DFT results

At the PBEsol on r²SCAN geometries level, 1/3[2$\bar{1}$$\bar{1}$0](0001) slip in InN (space group P6$_3$mc) (shuffle set) (remark: not checked against measurements) shows a unstable stacking fault energy (relaxed only along the normal) of 1411 mJ/m².
At the r²SCAN+rVV10 level, an Y_Hf–V_O pair at the 180° domain wall lying in the (010) plane of the polar o-phase (Pca2₁) of Hf$_{0.5}$Zr$_{0.5}$O$_2$ (opposite sign of tetragonal distortion in the two domains, no polar-layer offset, local Pbca structure, cations layered along [001], defect of charge +1 at fractional coordinates (0, 0, 0) and (-0.25, -0.25, -0.25) of the paraelectric parent, 3-coordinated oxygen site, wall area 53 Å² per defect, oxygen crosses the cation plane as the wall moves) (remark: not checked against measurements; a lower path may be missing; a well on the path isn't counted; uncorrected for its images' field, which can attract the wall) shows a highest overall climb for the wall to pass the defect (easier direction) of 0.848 eV and a highest overall climb for the wall to pass the defect (harder direction) of 1.598 eV.
At the PBEsol on r²SCAN geometries level, Sn on N's site at the coherent twin boundary on (111) in BN (space group F-43m) (a rotation twin, charge -1) (remark: not checked against measurements) shows a segregation energy (on the site nearest the fault plane, negative if bound, from the side of the polar fault on which the guest's energy is lower) of -0.308 eV.
According to r²SCAN with HSE06 band edges, interstitial Ti in monoclinic HfO2 (space group P21/c) (with the pure elements as reservoirs) (remark: a lower state may be missing; an unsure finite-size correction; not checked against measurements) has a formation energy with Fermi level in mid gap of 0.36 eV and a most stable charge with Fermi level in mid gap of 3 e.